First-principles data

PBEsol on rescaled r2SCAN geometries predicts that a free-standing 1.64 nm diameter [100] nanowire of TaAs [I41md] (42 atoms per repeat, as Ta21As21, 300 K, current along the wire) (remark: not checked against measurements; partly reconstructed from the ideal cut; functionals differ widely on its moments; its moments gain little, and may vanish with more k-points; the k-mesh may miscount a channel) has a G_ball of 4.79 G₀, a ballistic Landauer conductance per cross-sectional area G/A of 0.177 ×10¹⁵ S/m², a ratio of ballistic conductance per cross-sectional area to that of the bulk of 4.38 and a σ/σ_bulk in the constant relaxation time approximation with τ = τ_bulk of 1.31.

PBEsol + non-self-consistent spin-orbit coupling on rescaled r2SCAN geometries predicts that a freestanding 1.26-nm-diameter nanowire oriented along the [100] direction of molybdenum (Mo) [Im-3m] (25 atoms per repeat, 300 K, current along the wire) (remark: not checked against measurements) has a G_ball of 23.6 G₀, a ballistic Landauer conductance per cross-sectional area G/A of 1.50 ×10¹⁵ S/m², a ratio of ballistic conductance per cross-sectional area to that of the bulk of 1.15 and a σ/σ_bulk in the constant relaxation time approximation with τ = τ_bulk of 0.712.

PBEsol + non-self-consistent spin-orbit coupling on rescaled r2SCAN geometries predicts that a freestanding 0.62-nm-diameter nanowire oriented along the [001] direction of platinum monosilicide (PtSi) [Pnma] (12 atoms per repeat, as Pt6Si6, 300 K, current along the wire) (remark: not checked against measurements; partly reconstructed from the ideal cut) has a conductance in the ballistic limit (Fermi energy shifted by -0.2 eV) of 1.19 G₀, a conductance in the ballistic limit (Fermi energy shifted by -0.1 eV) of 0.809 G₀, a conductance in the ballistic limit (Fermi energy shifted by +0.1 eV) of 0.870 G₀ and a conductance in the ballistic limit (Fermi energy shifted by +0.2 eV) of 1.25 G₀.

RPBE on rescaled r2SCAN geometries gives a freestanding 0.42-nm-diameter nanowire oriented along the [111] direction of AlPt [P213] (8 atoms per repeat, as Al4Pt4, 300 K, current along the wire) (remark: not checked against measurements; partly reconstructed from the ideal cut) a conductance in the ballistic limit (Fermi energy shifted by -0.2 eV) of 0.575 G₀, a conductance in the ballistic limit (Fermi energy shifted by -0.1 eV) of 0.0277 G₀, a conductance in the ballistic limit (Fermi energy shifted by +0.1 eV) of 0.0053 G₀ and a conductance in the ballistic limit (Fermi energy shifted by +0.2 eV) of 0.185 G₀.

PBEsol + non-self-consistent spin-orbit coupling on rescaled r2SCAN geometries predicts that a freestanding 0.83-nm-diameter nanowire oriented along the [10-10] direction of tungsten monocarbide (WC) [P-6m2] (26 atoms per repeat, as W13C13, 300 K, current along the wire) (remark: not checked against measurements; the k-mesh may miscount a channel; run without spin, though it may be magnetic) has a G_ball of 2.27 G₀, a ballistic Landauer conductance per cross-sectional area G/A of 0.330 ×10¹⁵ S/m², a ratio of ballistic conductance per cross-sectional area to that of the bulk of 1.11 and a σ/σ_bulk in the constant relaxation time approximation with τ = τ_bulk of 0.287.

PBEsol on rescaled r2SCAN geometries predicts that a freestanding 0.57-nm-diameter nanowire oriented along the [001] direction of nickel monosilicide (NiSi) [Pnma] (12 atoms per repeat, as Ni6Si6, 300 K, current along the wire) (remark: not checked against measurements; partly reconstructed from the ideal cut; functionals differ widely on its moments; its moments gain little, and may vanish with more k-points) has a conductance in the ballistic limit (Fermi energy shifted by -0.2 eV) of 1.54 G₀, a conductance in the ballistic limit (Fermi energy shifted by -0.1 eV) of 1.14 G₀, a conductance in the ballistic limit (Fermi energy shifted by +0.1 eV) of 1.00 G₀ and a conductance in the ballistic limit (Fermi energy shifted by +0.2 eV) of 0.160 G₀.

PBEsol on rescaled r2SCAN geometries gives a free-standing 0.49 nm diameter [111] nanowire of Ta [Im-3m] (3 atoms per repeat, 300 K, current along the wire) (remark: not checked against measurements; functionals differ widely on its moments) a conductance in the ballistic limit (Fermi energy shifted by -0.2 eV) of 3.85 G₀, a conductance in the ballistic limit (Fermi energy shifted by -0.1 eV) of 3.27 G₀, a conductance in the ballistic limit (Fermi energy shifted by +0.1 eV) of 3.81 G₀ and a conductance in the ballistic limit (Fermi energy shifted by +0.2 eV) of 4.06 G₀.

PBEsol + non-self-consistent spin-orbit coupling on rescaled r2SCAN geometries predicts that a free-standing 1.09 nm diameter [110] nanowire of Nb [Im-3m] (24 atoms per repeat, 300 K, current along the wire) (remark: not checked against measurements; functionals differ widely on its moments; the k-mesh may miscount a channel) has a conductance in the ballistic limit (Fermi energy shifted by -0.2 eV) of 9.68 G₀, a conductance in the ballistic limit (Fermi energy shifted by -0.1 eV) of 11.1 G₀, a conductance in the ballistic limit (Fermi energy shifted by +0.1 eV) of 9.78 G₀ and a conductance in the ballistic limit (Fermi energy shifted by +0.2 eV) of 9.66 G₀.